{"compound": "5L MoSe₂ with layer sequence AbA–BcB–CaC–BcB–AbA (bottom to top)", "system": "atomic planes listed from the bottom, A/B/C for anions and a/b/c for cations", "method": "rev-vdW-DF2", "remark": "not checked against measurements; sensitive to the choice of valence shells", "interlayer spacing between layers 1 and 2 from the bottom (nearest atomic planes) [Å]": 3.153, "interlayer spacing between layers 2 and 3 from the bottom (nearest atomic planes) [Å]": 3.153, "interlayer spacing between layers 3 and 4 from the bottom (nearest atomic planes) [Å]": 3.153, "interlayer spacing between layers 4 and 5 from the bottom (nearest atomic planes) [Å]": 3.153}